Simulation summary

At the r²SCAN level, ZnPb2S3 (I4/mmm, No. 139) shows a crystal density of 6.542 g/cm³, an average nearest-neighbor distance of 2.476 angstrom, a unit-cell parameter a of 4.148 angstrom, a unit cell dimension c of 16.99 angstrom and a mean bond length between the Zn site and its 6 nearest neighbours of 2.724 angstrom. At the TM level, HfAl2F8 (C2/m) (-2% biaxial strain in the (010) plane) shows a calculated electronic band gap of 2.79 eV. At the MACE-MPA-0 (machine-learned potential) level, In3Sc4Ge (Pmm2, No. 25) shows a bulk modulus of 64 GPa. According to BEEF-vdW, RuCo4NiPt2 (R-3m) has a magnetization M of 1.33 μ_B/atom. At the rev-vdW-DF2 level, ordered ZrS1.5Se0.5 (Pm, No. 6) (remark: without LO-TO splitting) shows a highest Γ-point phonon frequency of 316 cm⁻¹. According to DFT-LDA, Ru3Ir4Co (Amm2) (remark: doubtful: it includes the strain energy of another functional's geometry) has an E_form of 0.02 eV atom⁻¹. According to r²SCAN, KBrCl6 (C2/m, No. 12) (remark: doubtful) has an average electron effective mass of 0.76 m_0. At the r²SCAN level, InCd2CuS4 (Cm, No. 8) shows an atomic volume of 23.3 A^3/atom. According to HSE, V11Cu (Immm) (remark: doubtful: it includes the strain energy of another functional's geometry) has an E_form of 0.01 eV atom⁻¹. According to PET-OMat-S (machine-learned potential), InAu2PdNi (P3m1, No. 156) has a polycrystalline shear modulus in the Voigt-Reuss-Hill approximation of 21.72 GPa, a Young's modulus (Voigt–Reuss–Hill average) of 61.37 GPa, a second-order elastic constant C11 of 152.3 GPa, a second-order elastic constant C12 of 112.5 GPa, a second-order elastic constant C13 of 84.43 GPa and a second-order elastic constant C33 of 190.1 GPa. At the r2SCAN+rVV10 level, TaTi2Se2Te4 (P3m1, No. 156) shows an E_form of -0.73 eV atom⁻¹. At the GW (G0W0@PBE) level, magnesium hexafluorotitanate (R-3, No. 148) shows a calculated electronic band gap of 8.85 eV. According to r²SCAN, AlCo6 (R-3, No. 148) (at 3 GPa) has a magnetization M of 1.55 μ_B/atom. According to r²SCAN, beta-CuCNS (R3m, No. 160) (under biaxial strain of -3% in the (10-10) plane, other dimensions fixed) has a total energy per atom referenced to zero strain of 19.12 meV atom⁻¹ and a mean in-plane stress σ∥ (positive = tensile) of -6.106 GPa. At the GGA-PBEsol level, Hf2NbSiC4 (P3m1, No. 156) shows an atomic volume of 13.8 A^3/atom. At the r2SCAN0 level, Sn2ZrS4Se2 (C2/m, No. 12) (+3% isotropic strain within the (001) plane) shows a calculated electronic band gap of 1.87 eV. At the r²SCAN level, GaHg2CuS4 (Ama2, No. 40) shows an E_form of -0.44 eV atom⁻¹. At the DFT-LDA level, wurtzite CdSe (P63mc) (-1.2% uniaxial strain along [1-100]) shows a calculated min. direct gap of 0.286 eV. When unstrained CdSe (wurtzite, P63mc) is measured, the band gap is 1.73 eV. At the SCAN level, Cd3MnTe4 (R3m) (spins ferromagnetic) (remark: doubtful: it includes the strain energy of another functional's geometry) shows an E_form of -0.47 eV atom⁻¹. According to HSE03+SOC, CuBaSO (Pmmm, No. 47) (uniaxial strain ε = -1.5% along [001]) has a N(E) within ~0.2 eV of EF of 0.229 states/eV per atom, an average Fermi velocity of 6.589 10⁵ m/s, a total energy per atom referenced to zero strain of 0.725 meV atom⁻¹ and an applied uniaxial stress (σ > 0 for tension) of -0.700 GPa. According to DFT-LDA, ordered In0.75Ga0.25Sb (P4/mmm, No. 123) (remark: doubtful) has a N(E) within ~0.2 eV of EF of 0.621 states/eV per atom. At the WC level, Pt6Ti2B (Fm-3m, No. 225) shows a N(E) within ~0.2 eV of EF of 1.340 states/eV per atom, a spin polarisation of the electronic states near the Fermi level of 59.60 % and a maximum atom-resolved spin moment of 0.959 μB. At the PET-OMat-S (machine-learned potential) level, RuSc4 (I4/m, No. 87) shows an E_form of -0.27 eV atom⁻¹. According to HISS, Ni14PtFe (Amm2, No. 38) (-2.25% isotropic strain within the (100) plane) has a magnetization M of 0.94 μ_B/atom.